Calculated properties

K1 Li1 S1 (No. 129) by r2SCAN => ratio of the best direction's lattice thermal conductivity to the worst's at 300 K by the Boltzmann equation in r2SCAN 1.67, lattice thermal conductivity in its worst direction at 300 K by the Boltzmann equation in r2SCAN 2.31 W/(m K), mean width of the phonons, as a share of their frequency, at 300 K by the Boltzmann equation in r2SCAN 3.2 %, lattice thermal conductivity in its best direction at 300 K by the Boltzmann equation in r2SCAN 3.85 W/(m K), free path beyond which half of the heat is carried at 300 K by the Boltzmann equation in r2SCAN 15.2 nm, mean lattice thermal conductivity with one isotope of each element at 300 K by the Boltzmann equation in r2SCAN 3.38 W/(m K)